Calculated properties

Ta4C2SbAs in P-6m2, (11-20) surface, 6.6 Å film by r2SCAN -> ⟨dNN⟩ 2.280 Å, extent of the slab's atomic coordinates along the surface normal 5.905 Å, smallest interatomic separation 2.109 Å
Ni3Pt4Fe2(100) slab in No. 12, 7.8 Å thick layer by PET-OMat-S (machine-learned potential) -> surface energy σ 2.06 J m⁻²
InCa6O8 in No. 225, neutral In-on-Ca antisite (In_Ca), supercell of 30 atoms by AM05 -> mean density of states in a window of roughly ±0.4 eV centred on EF 0.488 states/eV per atom
SrSiAs2O8(100) slab in No. 12, 3.9 Å thick layer by HSEsol -> theoretical energy gap 1.12 eV
Sn9Y2Mg in No. 123, Hf replacing Y (Hf_Y), substitution level 1/4 by LAK -> mean density of states in a window of roughly ±0.4 eV centred on EF 0.421 states/eV per atom
K2BF6(010) slab in No. 8, 5.2 Å thick layer by r2SCAN+rVV10 -> surface energy σ 0.20 J m⁻²
ilmenite-type ZnGeO3 in No. 148, Rh replacing Ge (Rh_Ge), substitution level 1/8 by r2SCAN -> net spin magnetization integrated over the cell 1 μB
ZnGePAs in No. 24, Si replacing Ge (Si_Ge), substitution level 1/8 by r2SCAN -> substitution energy -0.31 eV
Ga4PAs2Sb in I-4 by HSE06 -> theoretical energy gap 1.21 eV
Bi4Pt3Te2(10-10) slab in No. 157, 18.3 Å thick layer by HSE06 (remark: doubtful: it includes the strain energy of another functional's geometry) -> surface energy σ 0.61 J m⁻²
Ba2MgH6 in Fm-3m, (111) surface, 9.2 Å film by r2SCAN -> electron affinity χ 0.68 eV
VHfS2Te2 in No. 10, As replacing Te (As_Te), substitution level 1/8 by rVV10 -> substitution energy 0.74 eV
Mo4W3Nb2(11-20) slab in No. 164, 6.7 Å thick layer by HSE06 -> mean density of states in a window of roughly ±0.2 eV centred on EF 0.694 states/eV per atom
ZrHf2C2N(11-20) slab in No. 156, 9.8 Å thick layer by PBEsol -> mean density of states in a window of roughly ±0.2 eV centred on EF 0.317 states/eV per atom
AgC4N3 in No. 46, Cl replacing N (Cl_N) (site 2 of 2), substitution level 1/12 by HSE06+D3 -> ⟨dNN⟩ at the dopant site 1.713 Å, volume change per atom 1.799 %
half-Heusler PbAuHo(110) slab, 4.8 Å thick layer by PBEsol -> surface energy σ 0.96 J m⁻²
Sc6SbSe5 in No. 12 by PBEsol -> bulk elastic modulus 86 GPa
Hf2Ta3 in C2/m, (001) surface, 14.5 Å film by LDA -> theoretical energy gap 0.00 eV
ordered NbPtS3Te0.5Se0.5 in No. 8 by rVV10 -> E_form -0.64 eV per atom
ZnCo3(11-20) slab in No. 187, 6.3 Å thick layer by HSE12s (remark: doubtful: the cells may be in different spin or electronic states, so their differences needn't come from the stated change) -> work function 4.29 eV
Sn2Pb3SeTe4(110) slab in No. 139, 9.5 Å thick layer by HISS -> VBM depth below vacuum 4.60 eV
ordered Hf0.125Zr0.875N in No. 187, C replacing N (C_N) (site 2 of 4), 12.5% C doping by r2SCAN -> length of lattice vector a 3.192 Å, cell parameter along the c axis 21.99 Å, average distance from the dopant site to its 6 nearest neighbors 2.287 Å, volume change per atom 1.085 %
Co2NbTiSi2 in No. 8 by TM (remark: doubtful: it includes the strain energy of another functional's geometry) -> mixing energy relative to NbCoSi and TiCoSi in the R-3m structure -2.551 meV/atom
CrHfP(001) slab in No. 62, 3.7 Å thick layer by r2SCAN (remark: doubtful) -> work function 3.95 eV